Calculated properties

PtPdCd in C2/m, #12 by DFT (r2SCAN) => mean distance from the Cd site to its 12 nearest neighbours 2.861 Å